Calculations on a Fe atom occupying an Y lattice site (Fe_{Y}) in BaYAgSe3 in Cmcm (under the most favorable growth conditions for the defect) with r2SCAN+rVV10 with HSE06 band edges yield a formation energy E_f of the defect with charge 0 for a Fermi level at the top of the valence band of 1.32 eV, a formation energy E_f of the defect with charge -1 for a Fermi level at the top of the valence band of 2.09 eV and a formation energy E_f of the defect with charge -2 for a Fermi level at the top of the valence band of 4.39 eV.